First-principles data

According to PET-OMat-S (machine-learned potential), wurtzite indium(III) phosphide (+1.2% [0001] uniaxial strain) has a strain energy per atom of 1.318 meV per atom and a uniaxial stress σ (positive in tension) of 1.309 GPa.
According to PBEsol, trigonal AlIn2Cu3O6 (P-3m1, trigonal) ((10-10) in-plane biaxial strain of -1%) has a strain energy per atom of 2.531 meV per atom and an average in-plane stress (tensile positive) of -3.106 GPa.
At the SevenNet-l3i5 (machine-learned potential) level, monoclinic ordered Hf0.5Zr0.5O2 (P21/c, monoclinic) ([001], [010] shear strain component = +1.12%) shows a strain energy per atom of 0.822 meV per atom and a shear stress τ of 1.804 GPa.
According to PET-OMAD-S (machine-learned potential), rhombohedral NbLi7O6 (R3, rhombohedral) ((10-10) in-plane biaxial strain of +1%) has a strain energy per atom of 1.044 meV per atom and an average in-plane stress (tensile positive) of 1.781 GPa.
At the PET-OMAD-S (machine-learned potential) level, PdSe2 (Pa-3) (+1.5% biaxial strain in the (110) plane, other dimensions held) shows a strain energy per atom of 5.076 meV per atom and an average in-plane stress (tensile positive) of 2.696 GPa.
At the r2SCAN level, NaLaZr2O6 (Pmma) (+1.2% biaxial strain in the (010) plane) shows a strain energy per atom of 3.753 meV per atom and an average in-plane stress (tensile positive) of 3.809 GPa.
According to LDA, a sheet of GeTaVS6 (+3% uniaxial strain in its plane, at right angles to a shortest lattice vector) has a strain energy per atom of 6.554 meV per atom and a uniaxial membrane stress (negative in compression) of 2.044 N/m.
At the PET-OMAD-S (machine-learned potential) level, an ultrathin sheet of BiTeI (bismuth telluride iodide) (under an in-plane biaxial strain of +0.75%) shows a strain energy per atom of 0.574 meV per atom and an average in-plane stress σ2D (+ tensile, − compressive) of 0.222 N/m.
According to LDA, rhombohedral germanium monotelluride ((0001) in-plane biaxial strain of -2.4%) has a strain energy per atom of 10.40 meV per atom and an average in-plane stress (tensile positive) of -2.747 GPa.
At the GFN1-xTB (tight binding) level, trigonal CuAgCl2 (P3m1, trigonal) ((0001) in-plane biaxial strain of +2.4%) shows a strain energy per atom of 4.197 meV per atom and an average in-plane stress (tensile positive) of 1.218 GPa.
At the PET-OMat-S (machine-learned potential) level, an ultrathin sheet of W2NbS5Se (+3% uniaxial strain along the shortest lattice vector) shows a strain energy per atom of 8.380 meV per atom and a uniaxial membrane stress (negative in compression) of 2.865 N/m.
At the rigid-ion Morse (force field) level, MgZnO2 (Cm) (-1.2% uniaxial strain along [010]) shows a strain energy per atom of 0.492 meV per atom and a uniaxial stress σ (positive in tension) of -1.137 GPa.
According to PBEsol, Y3ReB7 (Cmcm) (-2.4% biaxial strain in the (001) plane, other dimensions held) has a strain energy per atom of 19.61 meV per atom and an average in-plane stress (tensile positive) of -11.64 GPa.
According to PET-OMat-S (machine-learned potential), rhombohedral ordered Ga0.8Al0.2P (R3m, rhombohedral) ((0001) in-plane biaxial strain of -2.25%) has a strain energy per atom of 12.22 meV per atom and an average in-plane stress (tensile positive) of -4.322 GPa.
According to PBE, cubic InTl2LiF6 (Fm-3m, cubic) (+2% [001] uniaxial strain) has a strain energy per atom of 0.169 meV per atom and a uniaxial stress σ (positive in tension) of 0.213 GPa.
According to PBE, tetragonal PbGeSi14 (P-42m, tetragonal) (+1.6% [001] uniaxial strain, lateral dimensions fixed) has a strain energy per atom of 2.307 meV per atom and a uniaxial stress σ (positive in tension) of 2.139 GPa.
At the vdW-DF-cx level, trigonal Zn5MgSe3Te3 (P3m1, trigonal) ([11-20], [0001] shear strain component = +3.38%) shows a strain energy per atom of 1.319 meV per atom and a shear stress τ of 0.477 GPa.
At the PBEsol level, an ultrathin sheet of BiSbSe3 (under an in-plane biaxial strain of +2.4%) shows a strain energy per atom of 8.472 meV per atom and an average in-plane stress σ2D (+ tensile, − compressive) of 1.937 N/m.
At the PET-MAD-S 1.6 (machine-learned potential) level, monoclinic CuAl (P21/m, monoclinic) (+2% (010) biaxial strain, out-of-plane dimension fixed) shows a strain energy per atom of 7.587 meV per atom and an average in-plane stress (tensile positive) of 4.310 GPa.
According to optB88-vdW, tetragonal Al2Ni9Nb (P4/mmm, tetragonal) (-0.75% [100] uniaxial strain) has a strain energy per atom of 0.315 meV per atom and a uniaxial stress σ (positive in tension) of -1.210 GPa.
According to PBE, orthorhombic AgCuS (silver copper sulfide) (Cmcm, orthorhombic) ((010) in-plane biaxial strain of -2.4%) has a strain energy per atom of 5.356 meV per atom and an average in-plane stress (tensile positive) of -1.810 GPa.
At the CHGNet 0.3.0+D3(BJ) (machine-learned potential) level, cubic MnO2 (manganese dioxide) (Fd-3m, cubic) (-2.25% (001) biaxial strain, out-of-plane dimension fixed) shows a strain energy per atom of 6.205 meV per atom and an average in-plane stress (tensile positive) of -4.038 GPa.
According to PBEsol, cubic Cu3Ag2Se4 (P-43m, cubic) ((001) in-plane biaxial strain of +0.8%) has a strain energy per atom of 0.367 meV per atom and an average in-plane stress (tensile positive) of 0.367 GPa.
According to PBEsol, vacancy-ordered double perovskite cesium chloroplatinate ((001) in-plane biaxial strain of +0.75%) has a strain energy per atom of 0.096 meV per atom and an average in-plane stress (tensile positive) of 0.145 GPa.
At the MACE-MPA-0 (machine-learned potential) level, monoclinic Ti4CN3 (C2/m, monoclinic) ((001) in-plane biaxial strain of +2.25%) shows a strain energy per atom of 17.32 meV per atom and an average in-plane stress (tensile positive) of 12.18 GPa.
At the PBE+D3(BJ) level, B3 zinc(II) oxide (-0.8% [111] uniaxial strain) shows a strain energy per atom of 0.412 meV per atom and a uniaxial stress σ (positive in tension) of -1.260 GPa.
At the PBEsol level, monoclinic FeCo3 (C2/m, monoclinic) ((001) in-plane biaxial strain of -2.4%) (remark: doubtful) shows a strain energy per atom of 14.37 meV per atom.
According to PBE, monoclinic ordered Ga0.5Al0.5Sb (Cm, monoclinic) (-1.5% [010] uniaxial strain) has a strain energy per atom of 1.792 meV per atom and a uniaxial stress σ (positive in tension) of -1.194 GPa.
According to SevenNet-l3i5 (machine-learned potential), tetragonal CaLi4N2 (I41/amd, tetragonal) ((001) in-plane biaxial strain of -2.4%) has a strain energy per atom of 6.638 meV per atom and an average in-plane stress (tensile positive) of -3.578 GPa.
According to r2SCAN, HfSnSi2O8 (P2) (-1% biaxial strain in the (010) plane) has a strain energy per atom of 2.109 meV per atom and an average in-plane stress (tensile positive) of -2.794 GPa.
According to r2SCAN, an ultrathin sheet of SnS2 (tin(IV) sulfide) (under an in-plane biaxial strain of +3%) has a strain energy per atom of 19.02 meV per atom and an average in-plane stress σ2D (+ tensile, − compressive) of 2.589 N/m.
At the GFN1-xTB (tight binding) level, an ultrathin sheet of ordered ZrS0.25Se1.75 (under an in-plane biaxial strain of +1.5%) shows a strain energy per atom of 3.718 meV per atom and an average in-plane stress σ2D (+ tensile, − compressive) of 0.887 N/m.